Computed values

compound, theory, remark, result
YSi2(10-11) [P6/mmm]/Ni2Si(100) [Pnma], r2SCAN+rVV10, -, work of separation 3.09 J/m²; shortest distance across 2.24 Å; contact potential -0.46 eV
MgCN2(01-12) [R-3m]/MoSe2(0001) [P6_3/mmc], r2SCAN+rVV10, -, work of separation 0.34 J/m²; shortest distance across 3.25 Å; interface dipole -0.02 eV
CuAl(11-2) [C2/m]/Nb3B4(001) [Immm], r2SCAN+rVV10, -, work of separation 3.71 J/m²; shortest distance across 2.14 Å; contact potential 0.29 eV
Co(110) [Fm-3m]/GeTe(11-20) [R3m], r2SCAN+rVV10, this method failed a lab check: work of separation, work of separation 2.56 J/m²
Nb2O5(100) [C2/c]/RuAl2(001) [Fddd], r2SCAN+rVV10, -, work of separation 1.37 J/m²; shortest distance across 1.86 Å; interface dipole 0.67 eV
Sr2TiO4(001) [I4/mmm]/SrCuAs(10-10) [P6_3/mmc], r2SCAN+rVV10, -, work of separation 0.73 J/m²; shortest distance across 1.97 Å; interface dipole -1.69 eV
CaMnO3(010) [Pnma]/TiO2(112) [I4_1/amd], r2SCAN+rVV10, -, work of separation 1.94 J/m²; shortest distance across 1.81 Å; interface dipole -0.10 eV
SrGd2O4(101) [Pnma]/GeS2(001) [P2_1/c], r2SCAN+rVV10, -, work of separation 0.45 J/m²; shortest distance across 1.85 Å; interface dipole -0.78 eV